DFT results

monoclinic NiCoFe₄O₈ (C2/m), transition: Curie by r²SCAN+U fit to orders → paramagnetic Curie temperature θ_p by total-energy mapping of magnetic orders -868 K, magnon bandwidth from energy mapping 135 meV
cubic HeK₂SiF₆ (Fm3̄m) by HSE → computed band gap 10.39 eV
GdZrH4 (P4/mmm) by r²SCAN → B_0 106 GPa
rhodochrosite (MnCO₃) by r²SCAN+U fit to orders → magnon bandwidth from energy mapping 4 meV, paramagnetic Curie temperature θ_p by total-energy mapping of magnetic orders -49 K, magnon velocity from energy mapping 1.7 km s⁻¹, Néel temperature in the mean-field approximation from a fit to the energies of magnetic configurations 37 K [expt.: Curie-Weiss temperature = -64.5 K]
monoclinic Pd₃PtPb₂Bi₂ (Cm) by r²SCAN → E_form -0.27 eV per atom
trigonal TlCu₃S₂ (P3̄m1), spin-restricted by GGA-PBE → theoretical density 5.18 g/cm^3, cohesion energy 3.36 eV per atom
trigonal K₂Al₂Sb₂O₇ (P3̄m1) by GGA-PBE → E_form -2.13 eV per atom
orthorhombic BaGe (Cmcm) by r²SCAN → net magnetic moment μ 0.00 Bohr magnetons per atom
monoclinic Na₇Sb₆S₁₃ (C2/m) by r²SCAN+rVV10 → E_form -0.78 eV per atom
monoclinic Lu₃InSe₆ (P2₁/m) by r²SCAN+rVV10 → E_form -1.70 eV per atom
monoclinic Cd₂FeOCl₅ (P2/m) by r²SCAN+U → net magnetic moment μ 0.00 Bohr magnetons per atom
tetragonal SrFe₄B₄ (P4₂/n) by r²SCAN → net magnetic moment μ 0.00 Bohr magnetons per atom